r2SCAN gives the (01-12) surface of SrB2S4 (R-3) (ending in S over SrB) a surface formation energy of 0.32 J/m^2.
r2SCAN+rVV10 gives the SnO (010) surface (Pmn2₁, #31) (top layer Sn, then O) a surface formation energy of 0.19 J/m^2.
r2SCAN gives the Cr3S4-type FeTi₂S₄ (100) surface (top layer half a layer of Fe, then S) a surface formation energy of 0.67 J/m^2.
r2SCAN gives the (111) surface of γ′-Ni3Al (Pm-3m) (ending in Ni3Al over Ni3Al) a surface formation energy of 2.12 J/m^2.